Relaxed structures from a DFT study of atomic H adsorbed on Si-terminated TaSi2(10-12) precovered with 7.9 CH3O per nm²

They can include metastable forms and reference structures, such as a clean host or a free molecule. Learned potentials proposed many of the starting structures, and made any amorphous part.

A slab (C12H37O12Si60Ta27), relaxed in rev-vdW-DF2 with the first 45 atoms held:
148
Lattice="14.3049 0 0 -4.6427 10.6756 0 0 0 25" pbc="T T F"
Si 10.787 1.638 6
Si 6.519 2.264 6.038
Si -0.298 5.197 6
Si 9.74 5.822 6.038
Si 2.923 8.755 6
Si -1.344 9.381 6.038
Si 13.721 0.529 6.488
Si 2.636 4.087 6.488
Si 5.857 7.646 6.488
Ta 8.317 0.564 6.88
Si 4.068 1.101 6.86
Ta 11.538 4.123 6.88
Si 7.289 4.66 6.86
Ta 0.454 7.681 6.88
Si 10.509 8.218 6.86
Ta 0.257 3.004 7.31
Ta 3.478 6.563 7.31
Ta 6.698 10.121 7.31
Ta 1.67 0.107 7.74
Ta 4.891 3.665 7.74
Ta 8.112 7.224 7.74
Si 9.069 3.049 7.759
Si -2.015 6.607 7.759
Si 1.205 10.166 7.759
Si 12.182 1.921 8.132
Si 1.098 5.48 8.132
Si 4.319 9.038 8.132
Si 6.761 2.045 8.581
Si 2.493 2.671 8.62
Si 9.981 5.604 8.581
Si 5.714 6.229 8.62
Si -1.103 9.162 8.581
Si 8.935 9.788 8.62
Si 9.695 0.936 9.069
Si -1.389 4.494 9.069
Si 1.831 8.053 9.069
Si 0.042 1.508 9.442
Si 3.263 5.067 9.442
Si 6.483 8.625 9.442
Ta 4.291 0.971 9.461
Ta 7.512 4.53 9.461
Ta 10.733 8.088 9.461
Ta 10.536 3.411 9.891
Ta -0.548 6.97 9.891
Ta 2.672 10.528 9.891
Si 5.037 3.426 10.306
Ta 0.861 4.054 10.317
Si 8.292 7.044 10.349
Ta 4.06 7.641 10.301
Si -2.829 10.557 10.328
Ta 11.958 0.547 10.366
Si 8.122 2.321 10.662
Si 11.384 5.852 10.722
Si 0.312 9.446 10.783
Si 2.719 2.43 11.201
Si 12.791 3.095 11.174
Si 5.922 6.044 11.219
Si 1.674 6.648 11.175
Si 9.211 9.574 11.172
Si 4.951 10.205 11.184
Si 5.65 1.386 11.677
Si -2.122 8.452 11.661
Si 8.871 4.963 11.76
Ta 0.294 1.348 12.004
Si 10.229 1.879 11.979
Ta 3.511 4.957 11.962
Si -0.774 5.516 12.121
Ta 6.704 8.511 12.052
Si 2.49 9.021 12.129
Ta 3.363 0.254 12.427
Ta 6.489 3.843 12.39
Ta 9.83 7.383 12.514
Ta 7.889 0.836 12.796
Si 1.206 4.206 12.844
Ta 11.111 4.296 12.909
Si 4.236 7.344 12.883
Ta 0.101 8.022 13.004
Si 12.273 1.764 13.138
Si 4.146 2.706 13.198
Si -3.583 9.809 13.29
Si 8.718 3.12 13.427
Si 7.371 6.421 13.356
Si 8.237 9.95 13.646
O 0.77 2.772 13.705
Si -2.312 6.741 13.686
Si 4.912 9.6 13.698
Si 2.026 6.343 13.791
H 9.176 0.557 14.122
O 6.446 5.223 14.253
O 8.783 6.603 14.384
Si 4.907 0.098 14.508
O 6.552 0.754 14.618
O 9.74 3.777 14.672
O 11.914 5.294 14.743
O -1.276 7.598 14.737
O 0.748 9.154 14.82
H 1.741 1.622 15.114
C 1.03 2.459 15.079
H -0.335 5.197 15.19
H 3.864 4.664 15.34
O 8.012 9.881 15.325
O 2.159 5.863 15.428
O 4.893 9.457 15.387
H 0.08 2.16 15.544
H 5.419 7.443 15.507
H 10.472 2.052 15.626
H 1.44 3.341 15.589
H -1.326 3.77 15.64
C 6.618 4.807 15.609
C -1.306 4.867 15.587
H 2.654 8.913 15.634
H 7.35 2.212 15.846
H 5.96 3.943 15.779
H 7.662 4.519 15.804
C 9.055 6.903 15.753
H 9.679 7.806 15.796
C 7.133 1.135 15.88
H 3.803 2.413 15.88
C 10.111 3.065 15.868
C 1.601 8.788 15.923
H -1.961 9.201 15.882
H 8.065 0.573 16.032
C -1.634 8.159 16.01
O 4.341 0.405 16.076
C 3.273 5.26 16.058
C 5.387 8.358 16.126
H -4.401 10.376 16.07
H 9.596 6.052 16.201
H 1.413 7.741 16.18
H 6.332 5.624 16.291
H 8.123 7.093 16.304
H 10.901 3.636 16.369
H -2.448 7.558 16.443
C 8.833 10.383 16.355
H 9.238 2.998 16.535
H 3.927 6.027 16.507
H 6.404 8.579 16.486
H 13.186 0.742 16.616
C 3.944 1.63 16.647
H -1.446 5.297 16.594
H 6.437 0.924 16.699
H -0.763 8.128 16.675
H 1.363 9.436 16.779
H 2.914 4.598 16.866
H 4.718 8.182 16.986
H 2.993 1.492 17.191
H 8.703 9.755 17.253
H 4.701 1.99 17.37

A slab (C12H37O12Si60Ta27), relaxed in rev-vdW-DF2 with the first 45 atoms held:
148
Lattice="14.3049 0 0 -4.6427 10.6756 0 0 0 25" pbc="T T F"
Si 10.787 1.638 6
Si 6.519 2.264 6.038
Si -0.298 5.197 6
Si 9.74 5.822 6.038
Si 2.923 8.755 6
Si -1.344 9.381 6.038
Si 13.721 0.529 6.488
Si 2.636 4.087 6.488
Si 5.857 7.646 6.488
Ta 8.317 0.564 6.88
Si 4.068 1.101 6.86
Ta 11.538 4.123 6.88
Si 7.289 4.66 6.86
Ta 0.454 7.681 6.88
Si 10.509 8.218 6.86
Ta 0.257 3.004 7.31
Ta 3.478 6.563 7.31
Ta 6.698 10.121 7.31
Ta 1.67 0.107 7.74
Ta 4.891 3.665 7.74
Ta 8.112 7.224 7.74
Si 9.069 3.049 7.759
Si -2.015 6.607 7.759
Si 1.205 10.166 7.759
Si 12.182 1.921 8.132
Si 1.098 5.48 8.132
Si 4.319 9.038 8.132
Si 6.761 2.045 8.581
Si 2.493 2.671 8.62
Si 9.981 5.604 8.581
Si 5.714 6.229 8.62
Si -1.103 9.162 8.581
Si 8.935 9.788 8.62
Si 9.695 0.936 9.069
Si -1.389 4.494 9.069
Si 1.831 8.053 9.069
Si 0.042 1.508 9.442
Si 3.263 5.067 9.442
Si 6.483 8.625 9.442
Ta 4.291 0.971 9.461
Ta 7.512 4.53 9.461
Ta 10.733 8.088 9.461
Ta 10.536 3.411 9.891
Ta -0.548 6.97 9.891
Ta 2.672 10.528 9.891
Si 5.039 3.431 10.307
Ta 0.861 4.059 10.315
Ta 4.059 7.644 10.295
Si -2.833 10.546 10.326
Ta 11.949 0.55 10.37
Si 8.3 7.044 10.35
Si 8.13 2.321 10.67
Si 11.384 5.863 10.722
Si 0.311 9.433 10.769
Si 2.71 2.444 11.195
Si 12.803 3.107 11.173
Si 5.926 6.043 11.215
Si 1.676 6.64 11.164
Si 9.185 9.563 11.15
Si 4.949 10.211 11.195
Si 5.667 1.402 11.672
Si -2.166 8.49 11.663
Si 8.887 4.971 11.763
Ta 0.305 1.319 12.043
Si 10.242 1.891 11.996
Ta 3.51 4.96 11.966
Ta 6.703 8.51 12.038
Si -0.773 5.508 12.108
Si 2.498 9.02 12.169
Ta 3.378 0.265 12.364
Ta 6.505 3.843 12.388
Ta 9.845 7.387 12.519
Ta 7.892 0.831 12.823
Si 1.195 4.238 12.856
Ta 11.157 4.402 12.946
Si 4.246 7.344 12.862
Ta 0.076 7.997 12.933
Si 12.288 1.874 13.168
Si 4.154 2.693 13.182
Si 8.733 3.124 13.446
Si 7.388 6.422 13.36
Si -3.517 9.808 13.534
Si 8.223 10.024 13.56
O 0.787 2.785 13.699
Si -2.206 6.931 13.728
Si 4.917 9.58 13.701
Si 2.022 6.402 13.807
H 9.173 0.525 14.155
O 6.447 5.204 14.228
O 8.796 6.548 14.386
Si 4.821 0.013 14.516
O 6.515 0.531 14.626
O 9.744 3.825 14.672
O -2.353 5.411 14.756
O 0.342 9.015 14.913
C 1.021 2.534 15.096
H 1.736 1.709 15.189
H -0.314 5.29 15.227
O 7.981 9.94 15.235
O -3.262 10.091 15.199
H 3.87 4.739 15.308
O 4.908 9.387 15.382
O 2.253 6.053 15.452
H 5.212 7.327 15.49
H 0.068 2.24 15.555
H 1.399 3.449 15.571
C 6.589 4.721 15.566
C -1.297 5.01 15.64
H 10.454 2.14 15.698
H 5.931 3.848 15.675
C 9.034 6.926 15.749
H 3.86 2.49 15.791
H -1.34 3.92 15.772
H 7.628 4.42 15.765
C 7.096 0.793 15.928
C 10.073 3.153 15.899
H 8.928 8.013 15.857
H -2.488 8.282 15.911
H 8.042 0.243 16.012
O 4.267 0.462 16.044
H 12.467 1.207 15.966
H 7.281 1.875 16.016
H 10.057 6.609 15.997
C 3.272 5.282 16.06
C 5.413 8.251 16.06
H 6.501 8.348 16.208
C 0.78 8.496 16.183
H 1.88 8.469 16.216
C 12.792 0.197 16.28
H 6.287 5.504 16.279
H 0.4 7.473 16.282
C -2.885 9.253 16.27
H 10.832 3.748 16.42
H 8.324 6.419 16.416
H 9.172 3.084 16.529
H 13.845 0.252 16.6
C 4.021 1.736 16.584
H -1.435 5.516 16.612
H 3.937 5.935 16.649
H 6.408 0.471 16.72
H 2.817 4.551 16.751
H -2.09 9.753 16.845
H -3.747 9.055 16.931
H 4.907 8.18 17.037
H 0.382 9.136 16.981
H 7.522 10.555 17.131
H 3.117 1.693 17.217
H 4.869 2.071 17.212

A slab (C12H37O12Si60Ta27), relaxed in rev-vdW-DF2 with the first 45 atoms held:
148
Lattice="14.3049 0 0 -4.6427 10.6756 0 0 0 25" pbc="T T F"
Si 10.787 1.638 6
Si 6.519 2.264 6.038
Si -0.298 5.197 6
Si 9.74 5.822 6.038
Si 2.923 8.755 6
Si -1.344 9.381 6.038
Si 13.721 0.529 6.488
Si 2.636 4.087 6.488
Si 5.857 7.646 6.488
Ta 8.317 0.564 6.88
Si 4.068 1.101 6.86
Ta 11.538 4.123 6.88
Si 7.289 4.66 6.86
Ta 0.454 7.681 6.88
Si 10.509 8.218 6.86
Ta 0.257 3.004 7.31
Ta 3.478 6.563 7.31
Ta 6.698 10.121 7.31
Ta 1.67 0.107 7.74
Ta 4.891 3.665 7.74
Ta 8.112 7.224 7.74
Si 9.069 3.049 7.759
Si -2.015 6.607 7.759
Si 1.205 10.166 7.759
Si 12.182 1.921 8.132
Si 1.098 5.48 8.132
Si 4.319 9.038 8.132
Si 6.761 2.045 8.581
Si 2.493 2.671 8.62
Si 9.981 5.604 8.581
Si 5.714 6.229 8.62
Si -1.103 9.162 8.581
Si 8.935 9.788 8.62
Si 9.695 0.936 9.069
Si -1.389 4.494 9.069
Si 1.831 8.053 9.069
Si 0.042 1.508 9.442
Si 3.263 5.067 9.442
Si 6.483 8.625 9.442
Ta 4.291 0.971 9.461
Ta 7.512 4.53 9.461
Ta 10.733 8.088 9.461
Ta 10.536 3.411 9.891
Ta -0.548 6.97 9.891
Ta 2.672 10.528 9.891
Si 5.044 3.434 10.303
Ta 0.864 4.058 10.305
Si 8.304 7.066 10.346
Ta 4.052 7.641 10.285
Si -2.845 10.573 10.337
Ta 11.969 0.56 10.392
Si 8.133 2.318 10.671
Si 11.399 5.857 10.699
Si 0.303 9.436 10.767
Si 2.739 2.463 11.19
Si 12.774 3.136 11.177
Si 5.921 6.028 11.207
Si 1.676 6.642 11.165
Si 4.935 10.227 11.193
Si 9.07 9.637 11.555
Si 5.661 1.406 11.671
Si 8.874 4.956 11.742
Si -2.159 8.488 11.669
Ta 0.318 1.457 11.964
Si 10.253 1.893 12.022
Ta 3.508 4.957 11.965
Si -0.767 5.533 12.106
Ta 6.631 8.479 12.067
Si 2.483 9.018 12.14
Ta 3.379 0.276 12.371
Ta 6.506 3.839 12.389
Ta 9.871 7.321 12.468
Ta 7.874 0.838 12.823
Si 4.24 7.304 12.836
Si 1.192 4.265 12.854
Ta 11.16 4.418 12.897
Ta 0.084 8.001 12.932
Si 12.285 1.583 13.183
Si 4.165 2.709 13.19
Si 8.738 3.127 13.443
Si 7.397 6.444 13.362
Si -3.512 9.944 13.357
O 0.748 2.814 13.686
Si -2.197 6.931 13.74
Si 4.705 9.514 13.721
Si 2.035 6.424 13.817
Si 7.325 10.059 13.919
H 9.127 0.483 14.175
O 6.523 5.209 14.237
O 8.819 6.719 14.353
Si 4.795 0.016 14.523
O 6.489 0.545 14.631
O 9.706 3.89 14.66
O -2.324 5.352 14.712
O 0.328 9.017 14.91
C 0.997 2.424 15.041
O -4.048 9.865 14.968
H 1.906 1.807 15.065
H -0.292 5.228 15.205
H 3.609 4.506 15.333
H 0.142 1.822 15.382
H 4.847 7.193 15.438
O 4.511 9.251 15.385
O 2.265 6.094 15.467
C 6.567 4.809 15.607
C -1.279 4.923 15.592
O 7.435 9.75 15.558
H 10.693 2.334 15.652
H 1.118 3.317 15.668
H -1.316 3.827 15.681
C 9.107 6.902 15.745
H 3.968 2.51 15.842
H 5.76 4.08 15.765
H 7.531 4.335 15.842
H 10.183 7.096 15.834
C 7.043 0.863 15.93
C 10.09 3.227 15.877
H -2.502 8.802 15.899
H 8.049 0.437 15.996
H 7.084 1.96 16.036
O 4.242 0.457 16.06
C 3.098 5.136 16.084
H 8.537 7.762 16.128
C 4.882 8.084 16.09
C -3.234 9.61 16.098
H 12.516 1.027 16.17
H 0.303 7.449 16.248
C 0.677 8.478 16.199
H 6.415 5.683 16.259
H 8.861 5.987 16.301
H 1.77 8.464 16.312
H 9.188 2.924 16.434
H -2.665 10.505 16.392
H 10.672 3.936 16.479
H 5.905 8.19 16.489
C 12.226 0.043 16.58
C 4.051 1.732 16.622
H -1.433 5.389 16.581
H 6.417 0.438 16.724
H 2.495 4.489 16.744
H 3.857 5.637 16.707
H 4.17 7.935 16.918
H -3.885 9.3 16.933
H 0.21 9.097 16.977
H 11.271 0.154 17.123
H 3.122 1.733 17.219
H 4.889 2 17.292
H 8.363 10.389 17.285

A slab (C12H36O12Si60Ta27), relaxed in rev-vdW-DF2 with the first 45 atoms held:
147
Lattice="14.3049 0 0 -4.6427 10.6756 0 0 0 25" pbc="T T F"
Si 10.787 1.638 6
Si 6.519 2.264 6.038
Si -0.298 5.197 6
Si 9.74 5.822 6.038
Si 2.923 8.755 6
Si -1.344 9.381 6.038
Si 13.721 0.529 6.488
Si 2.636 4.087 6.488
Si 5.857 7.646 6.488
Ta 8.317 0.564 6.88
Si 4.068 1.101 6.86
Ta 11.538 4.123 6.88
Si 7.289 4.66 6.86
Ta 0.454 7.681 6.88
Si 10.509 8.218 6.86
Ta 0.257 3.004 7.31
Ta 3.478 6.563 7.31
Ta 6.698 10.121 7.31
Ta 1.67 0.107 7.74
Ta 4.891 3.665 7.74
Ta 8.112 7.224 7.74
Si 9.069 3.049 7.759
Si -2.015 6.607 7.759
Si 1.205 10.166 7.759
Si 12.182 1.921 8.132
Si 1.098 5.48 8.132
Si 4.319 9.038 8.132
Si 6.761 2.045 8.581
Si 2.493 2.671 8.62
Si 9.981 5.604 8.581
Si 5.714 6.229 8.62
Si -1.103 9.162 8.581
Si 8.935 9.788 8.62
Si 9.695 0.936 9.069
Si -1.389 4.494 9.069
Si 1.831 8.053 9.069
Si 0.042 1.508 9.442
Si 3.263 5.067 9.442
Si 6.483 8.625 9.442
Ta 4.291 0.971 9.461
Ta 7.512 4.53 9.461
Ta 10.733 8.088 9.461
Ta 10.536 3.411 9.891
Ta -0.548 6.97 9.891
Ta 2.672 10.528 9.891
Si 5.039 3.434 10.305
Ta 0.861 4.054 10.314
Ta 4.06 7.636 10.294
Si -2.825 10.56 10.329
Ta 11.958 0.551 10.369
Si 8.292 7.043 10.356
Si 8.123 2.332 10.669
Si 11.384 5.853 10.725
Si 0.32 9.439 10.777
Si 2.719 2.435 11.204
Si 12.791 3.099 11.177
Si 5.921 6.045 11.227
Si 1.68 6.657 11.168
Si 9.21 9.576 11.172
Si 4.942 10.189 11.156
Si 5.666 1.396 11.648
Si -2.119 8.454 11.657
Si 8.876 4.955 11.769
Ta 0.296 1.352 12.01
Si 10.218 1.855 12.011
Ta 3.515 4.969 11.961
Si -0.771 5.52 12.124
Ta 6.702 8.515 12.056
Si 2.489 9.016 12.127
Ta 3.384 0.257 12.425
Ta 6.501 3.845 12.393
Ta 9.837 7.39 12.514
Ta 7.868 0.817 12.775
Si 1.214 4.212 12.837
Ta 11.118 4.303 12.915
Si 4.269 7.425 12.891
Ta 0.103 8.029 12.999
Si 12.27 1.782 13.149
Si 4.166 2.715 13.187
Si -3.565 9.813 13.279
Si 8.73 3.082 13.446
Si 7.38 6.428 13.355
Si 8.247 9.97 13.633
O 0.77 2.79 13.714
Si -2.303 6.752 13.69
Si 5.006 9.824 13.745
Si 2.057 6.371 13.763
O 6.465 5.224 14.248
O 8.789 6.624 14.384
Si 4.937 0.1 14.507
O 6.582 0.752 14.611
O 9.754 3.787 14.669
O 11.928 5.306 14.746
O -1.268 7.615 14.739
O 0.773 9.154 14.82
H 1.801 1.651 15.092
C 1.094 2.491 15.08
H -0.318 5.218 15.183
O 8.071 9.884 15.313
H 3.831 4.578 15.352
O 2.194 5.867 15.394
O 5.018 9.647 15.428
H 10.463 2.055 15.629
H 0.166 2.205 15.594
H 1.533 3.378 15.559
H -1.296 3.778 15.618
C 6.633 4.833 15.611
C -1.285 4.875 15.579
H 5.996 7.814 15.596
H 2.705 8.941 15.581
H 7.318 2.241 15.842
H 5.962 3.983 15.8
H 7.673 4.533 15.81
C 9.07 6.919 15.753
H 9.737 7.791 15.789
C 7.176 1.151 15.862
H 3.871 2.429 15.887
C 10.129 3.078 15.868
C 1.66 8.8 15.899
H -1.958 9.206 15.897
H 8.147 0.648 15.967
C 3.386 5.374 15.977
C -1.61 8.17 16.019
H -4.343 10.414 16.03
O 4.379 0.41 16.078
H 4.133 6.179 16.081
H 9.568 6.048 16.21
H 1.492 7.751 16.161
C 5.544 8.603 16.224
H 6.36 5.668 16.276
H 8.147 7.162 16.298
C 8.894 10.408 16.327
H 10.934 3.638 16.354
H 9.261 3.034 16.545
H -2.402 7.554 16.47
H 13.234 0.765 16.583
H -1.424 5.291 16.592
H 6.522 0.879 16.7
C 4.001 1.641 16.651
H -0.723 8.157 16.664
H 4.73 8.163 16.828
H 1.438 9.445 16.761
H 6.318 9.001 16.897
H 3.153 4.97 16.977
H 3.048 1.517 17.195
H 8.786 9.785 17.232
H 4.765 1.986 17.374
